Simulation summary

Formula & Symmetry & Case & Theory & Result \\
\hline
BaLa8 & P-3 & - & r2SCAN+rVV10 & mean surface energy of the equilibrium shape 0.64 J/m²; share of the equilibrium shape on its main form of face 43 %; flatness of the equilibrium shape 1.92; elongation of the equilibrium shape 1; sphericity of the equilibrium shape 0.86; formation energy of a 5 nm particle 0.224 eV per atom \\
B$_{2}$BaS & P4/mmm & - & r2SCAN+rVV10 & mean surface energy of the equilibrium shape 0.62 J/m²; share of the equilibrium shape on its main form of face 62 %; flatness of the equilibrium shape 3.4; elongation of the equilibrium shape 1; sphericity of the equilibrium shape 0.71; formation energy of a 5 nm particle -1.102 eV per atom \\
Cs$_{3}$Li$_{2}$Te$_{2}$ & I4/mmm & - & r2SCAN+rVV10 & mean surface energy of the equilibrium shape 0.17 J/m²; share of the equilibrium shape on its main form of face 51 %; flatness of the equilibrium shape 2.33; elongation of the equilibrium shape 1; sphericity of the equilibrium shape 0.82; formation energy of a 5 nm particle -0.980 eV per atom \\
Zn5In4N6 & R-3m & - & r2SCAN meta-GGA & mean surface energy of the equilibrium shape 0.83 J/m²; share of the equilibrium shape on its main form of face 45 %; flatness of the equilibrium shape 1.52; elongation of the equilibrium shape 1; formation energy of a 5 nm particle 0.098 eV per atom \\
CsN$_{30}$Y$_{30}$ & Fmmm & - & r2SCAN+rVV10 & mean surface energy of the equilibrium shape 0.37 J/m²; share of the equilibrium shape on its main form of face 79 %; flatness of the equilibrium shape 7.57; elongation of the equilibrium shape 1; sphericity of the equilibrium shape 0.50; formation energy of a 5 nm particle -1.825 eV per atom \\
CsAlO2 & Fd-3m & - & r2SCAN meta-GGA & mean surface energy of the equilibrium shape 1.02 J/m²; share of the equilibrium shape on its main form of face 55 %; flatness of the equilibrium shape 1; elongation of the equilibrium shape 1; sphericity of the equilibrium shape 0.94; formation energy of a 5 nm particle -2.636 eV per atom \\
Co$_{4}$ILa$_{3}$Si$_{4}$ & I-4m2 & - & r2SCAN meta-GGA & mean surface energy of the equilibrium shape 0.67 J/m²; share of the equilibrium shape on its main form of face 61 %; flatness of the equilibrium shape 3.55; elongation of the equilibrium shape 1; sphericity of the equilibrium shape 0.72; formation energy of a 5 nm particle -0.648 eV per atom \\
BrLa$_{3}$O$_{2}$RuSbSi & P4/nmm & - & r2SCAN+rVV10 & mean surface energy of the equilibrium shape 0.58 J/m²; share of the equilibrium shape on its main form of face 67 %; flatness of the equilibrium shape 4.33; elongation of the equilibrium shape 1; sphericity of the equilibrium shape 0.67; formation energy of a 5 nm particle -2.218 eV per atom \\
CsTa16Si4Te16 & P422 & - & r2SCAN+rVV10 & mean surface energy of the equilibrium shape 0.18 J/m²; share of the equilibrium shape on its main form of face 83 %; flatness of the equilibrium shape 1; elongation of the equilibrium shape 9.14; sphericity of the equilibrium shape 0.58; formation energy of a 5 nm particle -0.543 eV per atom \\
Na2Ho3Ir4Ge10 & P4/mbm & face: (0 0 1) & r2SCAN meta-GGA & mean surface energy of the equilibrium shape 1.15 J/m²; share of the equilibrium shape on its main form of face 22 %; flatness of the equilibrium shape 1.05; elongation of the equilibrium shape 1; sphericity of the equilibrium shape 0.97; formation energy of a 5 nm particle -0.408 eV per atom \\
CsF$_{3}$V & P6$_{3}$/mmc & - & r2SCAN+U & mean surface energy of the equilibrium shape 0.26 J/m²; share of the equilibrium shape on its main form of face 81 %; flatness of the equilibrium shape 1; elongation of the equilibrium shape 4; sphericity of the equilibrium shape 0.75; formation energy of a 5 nm particle -2.969 eV per atom \\
Fe$_{4}$GaTe & P-62m & - & r2SCAN meta-GGA & mean surface energy of the equilibrium shape 0.79 J/m²; share of the equilibrium shape on its main form of face 70 %; flatness of the equilibrium shape 1; elongation of the equilibrium shape 1.79; sphericity of the equilibrium shape 0.87; formation energy of a 5 nm particle 0.168 eV per atom \\
CaHf$_{2}$N$_{5}$Ti$_{2}$ & C2/m & - & r2SCAN meta-GGA & mean surface energy of the equilibrium shape 1.07 J/m²; share of the equilibrium shape on its main form of face 56 %; flatness of the equilibrium shape 1.54; elongation of the equilibrium shape 1.01; sphericity of the equilibrium shape 0.79; formation energy of a 5 nm particle -1.674 eV per atom \\
As$_{24}$La$_{29}$Se$_{3}$Te$_{4}$ & C2/m & - & r2SCAN+rVV10 & mean surface energy of the equilibrium shape 0.50 J/m²; share of the equilibrium shape on its main form of face 52 %; flatness of the equilibrium shape 2.29; formation energy of a 5 nm particle -1.694 eV per atom \\
Hf$_{9}$N$_{22}$Zr$_{12}$ & P-3m1 & - & r2SCAN meta-GGA & mean surface energy of the equilibrium shape 0.33 J/m²; share of the equilibrium shape on its main form of face 90 %; flatness of the equilibrium shape 15.86; elongation of the equilibrium shape 1; sphericity of the equilibrium shape 0.34 \\
LiRu$_{7}$ & P-3m1 & - & r2SCAN meta-GGA & mean surface energy of the equilibrium shape 1.37 J/m²; share of the equilibrium shape on its main form of face 66 %; flatness of the equilibrium shape 3.69; elongation of the equilibrium shape 1; sphericity of the equilibrium shape 0.68; formation energy of a 5 nm particle 0.248 eV per atom \\